Simulation summary

DFT-r2SCAN predicts that Sc on Ru's site in RuSi in Pm-3m (rich limits set by the pure elements or spontaneous vacancies, ignoring other compounds) (remark: not checked against measurements; may not be converged with the cell's size) has a solution energy of Sc under Ru-rich conditions, relative to bulk Sc of 1.14 eV and a solution energy of Sc under Si-rich conditions, relative to bulk Sc of 0.87 eV. r2SCAN+rVV10 on r2SCAN geometries predicts that an extra Ti atom in amorphous Al2O3 (charge +4, Fermi level at mid-gap, mean over cells' lowest sites) (remark: not checked against measurements; a learned potential made the glass) has a solution energy with respect to elemental bulk Ti of -0.74 eV and a solution energy referenced to the isolated Ti atom of -5.62 eV. RPBE on rescaled r2SCAN geometries gives sulfur trapped by the titanium vacancy in titanium monosilicide in No. 62 (S coordinated by 1 Si + 4 Ti, Si host atoms displaced from ideal positions, incl. vacancy formation energy, references: gaseous S2 for S, pure Ti for the removed atom) (remark: not checked against measurements) a dissolution energy neglecting zero-point vibrations of 2.76 eV and an energy of dissolution (r2SCAN ZPVE included) of 2.79 eV. PBEsol on r2SCAN geometries gives nickel interstitial in amorphous Hf2Si2O5N2 (q = +3, E_F = E_g/2 above the VBM, average of the lowest-energy sites of all cells) (remark: not checked against measurements; a learned potential made the glass; charge or spin leaves the guest in some cells) a solution energy with respect to elemental bulk Ni of 3.86 eV and a solution energy referenced to the isolated Ni atom of -1.60 eV.